First-principles data

r²SCAN predicts that a Ti substitutional on In (TiIn) (site 2 of 2) in orthorhombic In3GaP4 [Amm2] (1/12 substitution) has a M_tot per cell of 1 μ_B and a maximum local spin moment of 0.663 μ_B. PW91 gives Rh [Fm-3m] an electronic DOS in a window of about ±0.2 eV centered on the Fermi energy of 1.369 states/eV per atom and a mean Fermi speed of 5.883 10⁵ m/s. PBE+D3(BJ) predicts that a nanosheet of β-GaSe (layer count 1) has a harmonic mean of the directional hole effective masses of 3.008 m_e. PBE gives a neutral interstitial H atom (H_i) in γ-Nb5Si3 (periodic cell with 32 atoms) a greatest distance moved by any host atom of 0.038 Å. PBEsol predicts that a trigonal InY2AlN4(11-20) slab [P3m1] (7.2 Å slab) has an electron affinity (EA) of 2.60 eV. PBE gives a Zr substitutional on Nb (ZrNb) in half-Heusler NbFeSb (1/8 substitution) a lattice constant a of 5.974 Å, a mean dopant–neighbour distance over the 4 closest atoms of 2.643 Å and a relative change in volume per atom of 1.057 %. PBEsol predicts that trigonal Ge6Si5C [P3m1] has an electronic DOS in a window of about ±0.4 eV centered on the Fermi energy of 0.094 states/eV per atom. PBEsol gives Ga substituting for Sn in Hf2CSn MAX phase [P63/mmc] (1 in 8) a substitutional energy of -0.03 eV. PET-OMAD-S (machine-learned potential) predicts that cubic TaSTe [F-43m] has a ΔE_f of -0.70 eV atom⁻¹. PBE predicts that the (110) surface of NbP [I41md] (3.5 Å film) (remark: doubtful: it includes the strain energy of another functional's geometry) has a surface energy γ of 2.07 J/m2. r²SCAN predicts that a Mg substitutional on Bi (Mg_Bi) in tetragonal scheelite BiVO4 (1/4 substitution) (remark: doubtful: it includes the strain energy of another functional's geometry) has a substitutional energy of -0.85 eV. PBE+D3 predicts that Cu2CdSiSe4 [I-4] has a calculated widest DOS gap near the Fermi level E_F of 0.435 eV and a calculated gap between the highest occupied and lowest unoccupied levels of 0.435 eV. revPBE gives orthorhombic Y2Sc4AlN7 [Imm2] (remark: doubtful: it includes the strain energy of another functional's geometry) a ΔE_f of -1.73 eV atom⁻¹. r²SCAN+D4 gives a neutral Ga vacancy defect (VGa) (site 4 of 4) in monoclinic NaLiGa8 [C2/m] (30-atom supercell, elemental reference states) a defect formation energy of 0.86 eV. PBEsol predicts that a (001) film of Co3Pd2 (about 8 Å thick ({210} on the underlying cubic axes), with Ni for the outermost Pd) has a WF of 4.56 eV. r²SCAN+D3(BJ) predicts that a neutral Pb-on-Sn antisite (PbSn) in orthorhombic PbSnO3 [Cmcm] (30-atom supercell, elemental reference states) has a defect formation energy of 2.57 eV. r²SCAN predicts that monoclinic Pd3Pt2NiSi3 [Pm] has a ΔE_f of -0.68 eV atom⁻¹. PET-OMat-S (machine-learned potential) gives monoclinic PtPdSi2 [Pm] a bulk modulus of 157 GPa. optB86b-vdW gives monoclinic Pb3ZrHfTiO9 [Pm] (remark: doubtful) a conduction-band effective mass of 2.31 m_e. r²SCAN predicts that a monoclinic InGa5P6(0 1 0) slab [Cm] (11.7 Å slab) has an ionization energy of 5.58 eV. PBE+D3(BJ) predicts that SbNbSe4 [P2/m] has an electronic DOS in a window of about ±0.2 eV centered on the Fermi energy of 0.218 states/eV per atom. vdW-DF-C09 predicts that a nanosheet of rhombohedral AlGaMgS4 [R3m] (2 ML) (remark: doubtful) has a WF of 7.23 eV. PBE+D3(BJ) gives ZrMoS4 [Cm] a volume of 19.1 Å³/atom. LDA gives a neutral C-on-Si antisite in MoSiC2 [P63mc] (32-atom cell) an electronic DOS in a window of about ±0.4 eV centered on the Fermi energy of 0.526 states/eV per atom.